Calculated properties

- ZnBeS2(210) surface (Pna21): DFT-r2SCAN specific surface energy 0.6 J m-2
- LiCu3AlSbO6(13-2) surface (C2/c): DFT-r2SCAN specific surface energy 1.0 J m-2
- Fe4As5Te3(01-1) surface (P1): DFT-r2SCAN (remark: may be polar) specific surface energy 0.9 J m-2
- Lu5Si3C(0001) surface (P63/mcm), another cut of the same face: DFT-r2SCAN specific surface energy 1.5 J m-2
- Zr2GaSi3(112) surface (Pmma): DFT-r2SCAN specific surface energy 1.7 J m-2
- VRu3Ir2(110) surface (P1): DFT-r2SCAN specific surface energy 3.0 J m-2
- CsScZr2N4(0001) surface (P63/mmc): r2SCAN+rVV10 specific surface energy 0.4 J m-2
- Lu3Ru2In (Cmcm), (130) surface: r2SCAN+rVV10 specific surface energy 1.7 J m-2
- TiIr4Ga3(110) surface (Im-3m): DFT-r2SCAN specific surface energy 1.3 J m-2
- CuMg(OH)4(001) surface (P-1): r2SCAN+U+rVV10 specific surface energy 0.4 J m-2
- Sr3As4(111) surface (Fdd2): r2SCAN+rVV10 specific surface energy 0.7 J m-2
- Zr2TaSi(110) surface (P42/n): DFT-r2SCAN specific surface energy 1.8 J m-2
- Tl2Nb2O7 (Fd-3m), (110) surface: r2SCAN+rVV10 (remark: perhaps lowered by a distortion) specific surface energy 0.9 J m-2
- BaInGeF(001) surface (P4/nmm): r2SCAN+rVV10 specific surface energy 0.9 J m-2
- YThSi2 (P21/m), (210) surface: DFT-r2SCAN specific surface energy 1.1 J m-2
- perovskite CaMnO3(120) surface (Pnma): DFT-r2SCAN specific surface energy 1.5 J m-2
- Pt4CuAl(131) surface (Cmmm): DFT-r2SCAN specific surface energy 1.7 J m-2
- Lu3Pd5(112) surface (Cmcm): r2SCAN+rVV10 specific surface energy 1.7 J m-2
- Mg2ScSbO6(2-1-16) surface (R-3): DFT-r2SCAN specific surface energy 1.3 J m-2
- IrSn4(10-11) surface (P3121): DFT-r2SCAN specific surface energy 0.7 J m-2
- Heusler Co2MnSn(110) surface: DFT-r2SCAN specific surface energy 1.8 J m-2
- Sr2In2S3(110) surface (I213): r2SCAN+rVV10 specific surface energy 0.6 J m-2
- Pt2TiS6 (P-3m1), (0001) surface: r2SCAN+rVV10 specific surface energy 0.2 J m-2
- Ti7WRu6(12-32) surface (R-3): DFT-r2SCAN specific surface energy 3.1 J m-2